At the r2SCAN meta-GGA level, the (010) surface of IrGaGe2 in Cmcm (12.8 Å film) shows a mean NN distance of 2.566 Å, a film thickness (nucleus to nucleus) of 11.85 Å and a minimum distance between any two atoms of 2.456 Å.
At the HSE06 hybrid DFT level, the (100) surface of Na4OI2 in I4/mmm (4.6 Å film) shows a mean NN distance of 2.511 Å, a film thickness (nucleus to nucleus) of 3.005 Å and a minimum distance between any two atoms of 2.209 Å.
At the r2SCAN meta-GGA level, the (100) surface of MgAuZn2 in I4/mmm (8.1 Å film) shows a mean NN distance of 2.697 Å, a film thickness (nucleus to nucleus) of 6.354 Å and a minimum distance between any two atoms of 2.652 Å.
According to HSE06 hybrid DFT, the Zn3Be2SSe4 (010) surface in Cm (film 7.6 angstroms in thickness) has a mean NN distance of 2.220 Å, a film thickness (nucleus to nucleus) of 6.268 Å and a minimum distance between any two atoms of 2.021 Å.
According to r2SCAN meta-GGA, the (110) facet of TiV2Ir intermetallic in Ama2 (film 9.8 angstroms in thickness) has a mean NN distance of 2.433 Å, a film thickness (nucleus to nucleus) of 8.898 Å and a minimum distance between any two atoms of 2.298 Å.
At the DFT (PBEsol) level, the (100) facet of zinc antimonide Zn3Sb2 in P-1 (film 4.2 angstroms in thickness) shows a mean NN distance of 2.525 Å, a film thickness (nucleus to nucleus) of 3.656 Å and a minimum distance between any two atoms of 2.469 Å.
At the r2SCAN meta-GGA level, the (001) facet of V4Rh intermetallic in C2/m (film 15.7 angstroms in thickness) shows a mean NN distance of 2.475 Å, a film thickness (nucleus to nucleus) of 14.86 Å and a minimum distance between any two atoms of 2.384 Å.
According to HSE06 hybrid DFT, the (010) facet of strontium silver bismuth selenide SrAgBiSe3 in P21/m (film 6.3 angstroms in thickness) has a mean NN distance of 2.712 Å, a film thickness (nucleus to nucleus) of 5.276 Å and a minimum distance between any two atoms of 2.594 Å.
According to HSE06 hybrid DFT, the (110) facet of Ba2MgBi2 intermetallic in Cmc21 (film 19.2 angstroms in thickness) has a mean NN distance of 3.137 Å, a film thickness (nucleus to nucleus) of 18.85 Å and a minimum distance between any two atoms of 2.869 Å.
According to HSE06 hybrid DFT, the (001) facet of thallium iron bromide TlFeBr4 in Pnna (film 5.1 angstroms in thickness) (remark: not the ground state) has a mean NN distance of 2.502 Å, a film thickness (nucleus to nucleus) of 4.028 Å and a minimum distance between any two atoms of 2.345 Å.
At the DFT (PBEsol) level, the (001) facet of calcium iron nitride Ca2FeN2 in C2/m (film 22.5 angstroms in thickness) (remark: not the ground state) shows a mean NN distance of 2.013 Å, a film thickness (nucleus to nucleus) of 21.17 Å and a minimum distance between any two atoms of 1.737 Å.
At the r2SCAN meta-GGA level, the (110) facet of potassium hafnium oxide KHfO3 in C2/c (film 7.7 angstroms in thickness) shows a mean NN distance of 2.019 Å, a film thickness (nucleus to nucleus) of 5.935 Å and a minimum distance between any two atoms of 1.522 Å.